DFT results

Task: estimate the r²SCAN on r²SCAN+rVV10 geometries result for a surface As atom (bonded to 3 Ga, and to Si of the adsorbate; 0.4 Å below the adsorbate-free surface's top heavy atom) beside reacted SiH2Cl2 (split into ClH2Si (on As) and Cl (on Ga)) on clean (110) surface of GaAs (coverage 0.74 × 10¹⁴ cm⁻²) (remark: other products may be lower).
Answer: Bader charge on As in the ground state -0.91 e and Bader charge of As with the core hole (hole charge included) -0.95 e

Q: What does r²SCAN (VASP) give for As substituting for P at the (111) coherent twin boundary in InP (indium monophosphide) [F-43m] (rotation-type twin, total supercell charge 0)?
A: The Bader charge of As at the site nearest the fault plane is -0.7 e, the minimum As–In separation for the site nearest the fault plane is 2.629 Å, the off-site shift Δr(As) at the site closest to the fault is 0.00 Å, the Bader charge of As far from the fault is -0.7 e, the shortest As–In bond length far from the fault is 2.630 Å and the off-center displacement of As far from the fault is 0.00 Å.

Q: What does DFT-r2SCAN give for an arsenic–gallium divacancy (VAs–VGa) in CuAu-type In0.5Ga0.5As (In and Ga in alternate (001) planes (the real alloy is mostly random), charge -2, atom: As with 1 Ga at 2.42 Å and 2 In at 2.59 Å, 2.3 Å from the defect) (remark: the vacancy's electrons may be shared out unevenly)?
A: The ground-state Bader charge of As is -0.57 e and the defect-induced change in the Bader charge on arsenic is 0.12 e.

Q: What does DFT-r2SCAN give for As substituting for Te at the (111) coherent twin boundary in CdTe (cadmium(II) telluride) [F-43m] (rotation-type twin, total supercell charge -1)?
A: The Bader charge of As at the site nearest the fault plane is -0.74 e, the distance between arsenic and its closest atom, for As on the site nearest the fault plane is 2.582 Å, the Bader charge of As far from the fault is -0.74 e and the shortest bond length of As in the bulk-like region away from the fault is 2.58 Å.

Task: estimate the DFT-r2SCAN result for As_W at the unstable stacking fault along the 1/2[11-1] slip path on (112) in W (wolfram) [Im-3m].
Answer: Bader charge of As at the site nearest the fault plane -0.79 e, distance between arsenic and its closest atom, for As on the site nearest the fault plane 2.647 Å, Bader charge of As far from the fault -0.72 e, shortest bond length of As in the bulk-like region away from the fault 2.757 Å and relaxation volume Ω_rel in the bulk-like region distant from the fault -1.3 Å3

Q: What does DFT-r2SCAN give for As on Ru's site at the coherent twin boundary on (10-11) in Ru [P63/mmc]?
A: The As Bader charge, tighter site in the fault plane is -0.16 e, the distance from As to its nearest atom, on the tighter site in the fault plane is 2.522 Å, the Bader charge of As far from the fault is -0.16 e, the shortest bond length of As in the bulk-like region away from the fault is 2.667 Å and the relaxation volume Ω_rel in the bulk-like region distant from the fault is 1.3 Å3.

Q: What does DFT-r2SCAN give for As substituting for Al at an IDB*-type inversion domain boundary on (10-10) in AlN (aluminium nitride) [P6_3mc] (charge state 0)?
A: The Bader charge of As at the site nearest the fault plane is 1.27 e, the distance between arsenic and its closest atom, for As on the site nearest the fault plane is 1.905 Å, the Bader charge of As far from the fault is 1.30 e, the shortest bond length of As in the bulk-like region away from the fault is 1.931 Å and the relaxation volume Ω_rel in the bulk-like region distant from the fault is 6.8 Å3.

Q: What does DFT-r2SCAN give for the arsenic-carbon pair (AsSi–CSi) in α-quartz silicon(IV) oxide (charge +1, atom: As with 4 O at 1.62 to 1.72 Å, part of the defect)?
A: The ground-state Bader charge of As is 2.74 e.